Calculated properties

Crystal  Case  Method  Remark  Result
(2×2) adatom and rest-atom reconstruction of bare Si(111)  C atom (bonded to O and 2 C, and to Si of the surface) of intact adsorbed acetylacetone (enol), coverage 0.65 × 10¹⁴ cm⁻²  HSE06 ΔSCF on r2SCAN+rVV10 geometries  the real surface's full reconstruction is left out; at best metastable, as a reacted form is lower  C 1s binding energy (referenced to the vacuum level of the adsorbate-free surface, calibrated to one measured line) 290.64 eV
AlN(0001), with three F for every four top Al atoms  C atom (in C2H6In; bonded to 3 H and In) of reacted InMe3 (split into C2H6In (on Al and F) and CH3 (on Al)), coverage 1.00 per nm²  PBEsol ΔSCF on r2SCAN+rVV10 geometries  its lab check passed, but had no case like this; the slab has an unscreened polarization field; the slab's own field lowers the top's lines by roughly 0.55 eV against the substrate's; other products may be lower  C 1s binding energy (referenced to the vacuum level of the adsorbate-free surface, calibrated to one measured line) 290.26 eV
amorphous Al2O3 with 7.2 OH per nm²  C atom (bonded to 2 H, N and C; one of 4 alike) of intact adsorbed SiH2(NEt2)2, coverage 0.45 per nm²  PBEsol ΔSCF on r2SCAN+rVV10 geometries  its lab check passed, but had no case like this; one small patch, and a learned potential made the glass; the surface is metastable, as it has a lower form  C 1s binding energy (referenced to the vacuum level of the adsorbate-free surface, calibrated to one measured line) 291.01 eV
bare NiSi(010), in the setting Pnma, whose b is the shortest axis  C atom (bonded to O and Co, and to Si of the surface) of intact adsorbed dicobalt hexacarbonyl tert-butylacetylene, coverage 0.44 per nm²  RPBE ΔSCF on r2SCAN+rVV10 geometries  its lab check passed, but had no case like this; the thin slab distorts; the surface is metastable, as it has a lower form; partly dissociated, with a bond stretched by over 18%; a bond of the surface opens  binding energy of the C 1s photoemission line (zero at the Fermi level, calibrated using one measured line) 285.17 eV
hydroxylated β-Ga2O3(010), with 5.8 terminal OH and 5.8 bridging OH per nm²  C atom (in C4H10GaO; bonded to 2 H, C and Ga) of the adsorbed product of the step O-GaEt2* + N2O → O-GaEt(OEt)* + N2 (earlier: GaEt3 binds at O-H and loses Et as C2H6), coverage 0.73 per nm²  r2SCAN ΔSCF on r2SCAN+rVV10 geometries  its lab check passed, but had no case like this; the product may have lower forms  C 1s binding energy (referenced to the vacuum level of the adsorbate-free surface, calibrated to one measured line) 289.66 eV
adsorbate-free W (110) facet  C atom (in C4H10AlO; bonded to H, O and 2 C) of the adsorbed product of the step AlMe2(OiPr) → AlMe(OiPr)* + Me*, coverage 0.88 × 10¹⁴ cm⁻²  PBEsol ΔSCF on r2SCAN+rVV10 geometries  its lab check passed, but had no case like this; the product may have lower forms  binding energy of the C 1s photoemission line (zero at the Fermi level, calibrated using one measured line) 286.28 eV
hydroxylated anatase TiO2(001), with 4.7 terminal OH per nm²  C atom (in C7H20NSi, which has no bond to the surface; bonded to 3 H and Si; C-Si 1.87 Å) of reacted SiMe3(NEt2) (turned into C7H20NSi (with H from the slab, with no bond to the surface)), coverage 0.78 per nm²  HSE06 ΔSCF on r2SCAN+rVV10 geometries  its lab check passed, but had no case like this; the real surface's full reconstruction is left out; other products may be lower  C 1s binding energy (referenced to the vacuum level of the adsorbate-free surface, calibrated to one measured line) 291.03 eV
bare Mo(110)  C atom (bonded to 3 H and O) of intact adsorbed Hf(MeCp)2Me(OMe), coverage 0.65 per nm²  RPBE ΔSCF on r2SCAN+rVV10 geometries  its lab check passed, but had no case like this; partly dissociated, with a bond stretched by over 18%; at best metastable, as a reacted form is lower  binding energy of the C 1s photoemission line (zero at the Fermi level, calibrated using one measured line) 286.39 eV
adsorbate-free Pd (111) facet  C atom (in C2H5; bonded to 3 H and C; one of 2 alike) of reacted AlEt3 (split into C2H5Al (on Pd) and 2 × C2H5 (on Pd)), coverage 0.95 × 10¹⁴ cm⁻²  PBEsol ΔSCF on r2SCAN+rVV10 geometries  its lab check passed, but had no case like this; other products may be lower  binding energy of the C 1s photoemission line (zero at the Fermi level, calibrated using one measured line) 283.87 eV
clean m-ZrO₂(1̄11)  C atom (bonded to 3 H and C; one of 2 alike) of intact adsorbed acetone, coverage 0.75 × 10¹⁴ cm⁻²  PBEsol ΔSCF on r2SCAN+rVV10 geometries  its lab check passed, but had no case like this; a bond of the surface opens  C 1s binding energy (referenced to the vacuum level of the adsorbate-free surface, calibrated to one measured line) 289.48 eV
bare diamond(100), with symmetric dimers (2×1)  surface C atom (bonded to H and 3 C; 0.1 Å above the adsorbate-free surface's top heavy atom) beside reacted H2O (split into OH (on C) and H (on C)), coverage 0.99 per nm²  PBEsol ΔSCF on r2SCAN+rVV10 geometries  other products may be lower  C 1s binding energy (referenced to the vacuum level of the adsorbate-free surface, calibrated to one measured line) 290.54 eV; binding energy offset of the carbon 1s photoemission peak from the substrate's own peak -0.52 eV
monoclinic HfO₂(001) after amination, with bridge-bonded NH₂ at 3.8 nm⁻² and bridge-bonded OH at 3.8 nm⁻²  C atom (bonded to H and 2 C) of intact adsorbed acetylacetone (enol), coverage 0.95 × 10¹⁴ cm⁻²  r2SCAN ΔSCF on r2SCAN+rVV10 geometries  its lab check passed, but had no case like this; the surface is metastable, as it has a lower form; at best metastable, as a reacted form is lower  C 1s binding energy (referenced to the vacuum level of the adsorbate-free surface, calibrated to one measured line) 289.88 eV
β-Si3N4(0001) with 6.0 NH2 and 6.0 NH per nm²  C atom (in C4H13N2Si; bonded to N and 3 C) of the adsorbed product of the step N-SiH2(NHtBu)* + NH2 → N-SiH(NH2)(NHtBu)* + H (earlier: SiH2(NHtBu)2 binds at N-H and loses NHtBu as tBuNH2), coverage 0.67 per nm²  HSE06 ΔSCF on r2SCAN+rVV10 geometries  its lab check passed, but had no case like this; the product may have lower forms  C 1s binding energy (referenced to the vacuum level of the adsorbate-free surface, calibrated to one measured line) 290.36 eV
surface-fluorinated bixbyite Y₂O₃(111) (3.1 F_br/nm²)  C atom (in C2H3O2; bonded to 2 O and C) of reacted acetic acid (split into C2H3O2 (on Y) and H (on O)), coverage 0.52 × 10¹⁴ cm⁻²  r2SCAN ΔSCF on r2SCAN+rVV10 geometries  its lab check passed, but had no case like this; other products may be lower; less sure, as electrons probably drifted into a level that the hole pulls down  C 1s binding energy (referenced to the vacuum level of the adsorbate-free surface, calibrated to one measured line) 293.50 eV
bare amorphous InGaZnO4  C atom (in C4H12HfN2; bonded to 3 H and N; one of 4 alike) of the adsorbed product of the step Hf(NMe2)3* → Hf(NMe2)2* + NMe2* (earlier: Hf(NMe2)4 dissociates at its bond to NMe2), coverage 0.86 per nm²  PBEsol ΔSCF on r2SCAN+rVV10 geometries  its lab check passed, but had no case like this; one small patch, and a learned potential made the glass; the product may have lower forms  C 1s binding energy (referenced to the vacuum level of the adsorbate-free surface, calibrated to one measured line) 291.04 eV
(0001)-oriented wurtzite-phase ZnO, surface-hydroxylated to 5.6 bridging OH groups/nm²  C atom (in CH3In; bonded to 3 H and In) of the adsorbed product of the step O-H* + O-InMe2* → (O)2InMe* + CH4 (earlier: InMe3 binds at O-H and loses Me as CH4), coverage 0.92 × 10¹⁴ cm⁻²  PBEsol ΔSCF on r2SCAN+rVV10 geometries  its lab check passed, but had no case like this; the slab has an unscreened polarization field; the slab's own field lowers the top's lines by roughly 0.2 eV against the substrate's; the product may have lower forms  C 1s binding energy (referenced to the vacuum level of the adsorbate-free surface, calibrated to one measured line) 287.76 eV
α-cristobalite SiO2(101) with 4.9 OCH3 per nm²  C atom (in C6H6N; bonded to H and 2 C; one of 5 alike) of reacted aniline (split into C7H9N (with CH3 from the slab, with no bond to the surface) and H (on O)), coverage 0.61 per nm²  HSE06 ΔSCF on r2SCAN+rVV10 geometries  its lab check passed, but had no case like this; other products may be lower  C 1s binding energy (referenced to the vacuum level of the adsorbate-free surface, calibrated to one measured line) 289.14 eV
Ta₂O₅ (amorphous, 4.7 surface OH per nm²)  C atom (in C8H24N4Ta; bonded to 3 H and N; one of 8 alike) of the adsorbed product of the step O-H* + Ta(NMe2)5 → O-Ta(NMe2)4* + HNMe2, coverage 0.79 × 10¹⁴ cm⁻²  HSE06 ΔSCF on r2SCAN+rVV10 geometries  its lab check passed, but had no case like this; one small patch, and a learned potential made the glass; the surface is metastable, as it has a lower form; the product may have lower forms  C 1s binding energy (referenced to the vacuum level of the adsorbate-free surface, calibrated to one measured line) 289.77 eV
bare Rh(111)  C atom (bonded to 3 H and C) of intact adsorbed HNEtMe, coverage 1.01 per nm²  PBEsol ΔSCF on r2SCAN+rVV10 geometries  its lab check passed, but had no case like this  binding energy of the C 1s photoemission line (zero at the Fermi level, calibrated using one measured line) 284.50 eV
pristine hexagonal La₂O₃(0001)  C atom (bonded to H, N and C; one of 2 alike) of intact adsorbed pyridine, coverage 0.83 × 10¹⁴ cm⁻²  PBEsol ΔSCF on r2SCAN+rVV10 geometries  its lab check passed, but had no case like this; a little less sure, as it converged slowly  C 1s binding energy (referenced to the vacuum level of the adsorbate-free surface, calibrated to one measured line) 291.00 eV
adsorbate-free Ru (0001) facet  C atom (in C7H9; bonded to H and 2 C, and to Ru of the surface; one of 4 alike) of the adsorbed product of the step Ru(EtCp)2 → Ru(EtCp)* + EtCp*, coverage 0.99 × 10¹⁴ cm⁻²  PBEsol ΔSCF on r2SCAN+rVV10 geometries  its lab check passed, but had no case like this; the product may have lower forms  binding energy of the C 1s photoemission line (zero at the Fermi level, calibrated using one measured line) 284.12 eV
adsorbate-free Ni (111) facet  C atom (in C6H18N3Ti; bonded to 3 H and N; one of 6 alike) of the adsorbed product of the step Ti(NMe2)4 → Ti(NMe2)3* + NMe2*, coverage 1.20 × 10¹⁴ cm⁻²  PBEsol ΔSCF on r2SCAN+rVV10 geometries  its lab check passed, but had no case like this; the product may have lower forms; the hole is probably overscreened in this small cell; a charge-transfer final state, so the main line may lie higher  binding energy of the C 1s photoemission line (zero at the Fermi level, calibrated using one measured line) 285.93 eV
adsorbate-free Al (111) facet  C atom (bonded to 3 H and N; C-N 1.45 Å; one of 4 alike) of intact adsorbed Sn(NMe2)4, coverage 0.91 × 10¹⁴ cm⁻²  r2SCAN ΔSCF on r2SCAN+rVV10 geometries  its lab check passed, but had no case like this; partly dissociated, with a bond stretched by over 18%; at best metastable, as a reacted form is lower; the hole is probably overscreened in this small cell; a charge-transfer final state, so the main line may lie higher  binding energy of the C 1s photoemission line (zero at the Fermi level, calibrated using one measured line) 285.71 eV
pristine GaAs(110)  C atom (in C6H14N; bonded to 3 H and C; one of 4 alike) of the adsorbed product of the step SiH3(NiPr2) → SiH3* + NiPr2*, coverage 0.74 × 10¹⁴ cm⁻²  r2SCAN ΔSCF on r2SCAN+rVV10 geometries  its lab check passed, but had no case like this; the product may have lower forms  C 1s binding energy (referenced to the vacuum level of the adsorbate-free surface, calibrated to one measured line) 288.98 eV
adsorbate-free Co (0001) facet  C atom (bonded to 3 H and C; one of 3 alike) of intact adsorbed NEt3, coverage 1.19 × 10¹⁴ cm⁻²  RPBE ΔSCF on r2SCAN+rVV10 geometries  its lab check passed, but had no case like this; the hole is probably overscreened in this small cell  binding energy of the C 1s photoemission line (zero at the Fermi level, calibrated using one measured line) 284.75 eV
bare θ-TaN(0001), ending in Ta  C atom (in C4H12NSi; bonded to 3 H and Si, and to Ta of the surface) of reacted SiMe2(NMe2)2 (split into C4H12NSi (on Ta) and C2H6N (on Ta)), coverage 1.12 × 10¹⁴ cm⁻²  PBEsol ΔSCF on r2SCAN+rVV10 geometries  its lab check passed, but had no case like this; the surface is metastable, as it has a lower form; other products may be lower  binding energy of the C 1s photoemission line (zero at the Fermi level, calibrated using one measured line) 283.88 eV
pristine Cu₂O(111)  C atom (bonded to H, N and C; one of 2 alike) of intact adsorbed pyridine, coverage 0.81 × 10¹⁴ cm⁻²  HSE06 ΔSCF on r2SCAN+rVV10 geometries  its lab check passed, but had no case like this; another termination may be more stable; the surface is metastable, as it has a lower form; includes a rearrangement of the slab; less sure, as electrons probably drifted into a level that the hole pulls down  C 1s binding energy (referenced to the vacuum level of the adsorbate-free surface, calibrated to one measured line) 291.47 eV
adsorbate-free Cu (111) facet  C atom (bonded to 3 H and C; one of 6 alike) of intact adsorbed Mo(NtBu)2(NMe2)2, coverage 0.67 × 10¹⁴ cm⁻²  RPBE ΔSCF on r2SCAN+rVV10 geometries  its lab check passed, but had no case like this; the hole is probably overscreened in this small cell; a charge-transfer final state, so the main line may lie higher  binding energy of the C 1s photoemission line (zero at the Fermi level, calibrated using one measured line) 285.28 eV
Si₀.₅Ge₀.₅(100) surface with OH bound to the Si atom and H to the Ge atom of each dimer, on alternating sides of the row  C atom (in C2H5; bonded to 3 H and C) of reacted ZnEt2 (split into C2H5Zn (on Ge and O) and C2H5 (on Si)), coverage 0.82 × 10¹⁴ cm⁻²  r2SCAN ΔSCF on r2SCAN+rVV10 geometries  its lab check passed, but had no case like this; one random arrangement of the alloy; other products may be lower  C 1s binding energy (referenced to the vacuum level of the adsorbate-free surface, calibrated to one measured line) 289.06 eV
a-Si₂N₂O whose surface holds 1.7 NH₂, 3.4 OH and 3.4 NH per nm²  C atom (bonded to O and 2 C, and to N of the surface) of intact adsorbed acetone, coverage 0.85 × 10¹⁴ cm⁻²  PBEsol ΔSCF on r2SCAN+rVV10 geometries  its lab check passed, but had no case like this; one small patch, and a learned potential made the glass; the surface is metastable, as it has a lower form  C 1s binding energy (referenced to the vacuum level of the adsorbate-free surface, calibrated to one measured line) 292.70 eV
adsorbate-free Au (111) facet  C atom (in C2H6N; bonded to 3 H and N; one of 2 alike) of the adsorbed product of the step SiMe3(NMe2) → SiMe3* + NMe2*, coverage 0.86 × 10¹⁴ cm⁻²  RPBE ΔSCF on r2SCAN+rVV10 geometries  its lab check passed, but had no case like this; the real surface's full reconstruction is left out; the product may have lower forms  binding energy of the C 1s photoemission line (zero at the Fermi level, calibrated using one measured line) 284.73 eV